HSE06-D3(BJ)//r²SCAN+rVV10 gives the reaction H2S → SH* + H* (dissociative adsorption) on bare (0001) face of low quartz (SiO2) terminated by siloxane groups (1.44 nm² supercell) (remark: not checked against measurements) a reaction energy (from the separated reactants to the product, at the best site found) of -0.19 eV.